Simulation summary

amorphous gallium zinc oxide with an atomic Ga:Zn ratio of 2:1, Ga atom (neighbours O at 1.79, 1.90, 1.90 and 1.94 Å; nearest metal Ga at 3.09 Å; 4.75 Å from the defect) at an O vacancy (charge +1; the missing O was bonded to 2 Ga and 1 Zn; nearest metals Ga at 1.7 Å, Ga at 1.7 Å, Zn at 2.1 Å, Zn at 3.6 Å and Zn at 3.8 Å); r²SCAN (remark: not checked against measurements; a learned potential made the glass; this method's Ga and In couplings were 30 to 70% too small in two measured radicals; the isotropic part lacks core polarization; this form is never the stable one in HSE06); a_iso for ⁶⁹Ga: 26.2 MHz; ⁶⁹Ga principal HFCC (smallest in magnitude): 24.7 MHz; intermediate-magnitude principal value of the ⁶⁹Ga hyperfine tensor: 24.9 MHz; ⁶⁹Ga hyperfine principal value (largest in magnitude): 28.9 MHz
pristine TiN (100) facet, surface Ti atom (bonded to 5 N, and to 2 C of the adsorbate; 0.3 Å above the adsorbate-free surface's top heavy atom) beside intact adsorbed RuCpEt(CO)2, surface concentration Γ = 0.86 nm⁻²; r2SCAN on r2SCAN+rVV10 geometries; net Bader charge of the titanium atom in the ground state: 1.82 e; Bader atomic charge q(Ti) in the core-hole final state, hole charge counted: 1.46 e